Calculated properties

formula  symmetry  method  formation energy [eV/atom]
CaLuRu2B4  P2_1/m, no. 11  r2SCAN meta-GGA  -0.52
NdP3O9·3H2O  P-6  r2SCAN+rVV10  -2.06